DFT results

[r2SCAN+rVV10] monoclinic Na2Mn2VTe6 (C2/m, monoclinic): density of states at the Fermi level with spin-orbit coupling = 0.42 per eV per atom
[r2SCAN+U] monoclinic Cu2NiO4 (C2/c, monoclinic): ratio of bulk to shear moduli (K/G) = 2.28, compressional wave velocity = 6.20 km/s, transverse wave speed cT = 3.26 km/s, vm = 3.65 km/s, Debye temperature (ΘD) = 509 K, minimum lattice thermal conductivity = 1.6 W/m-K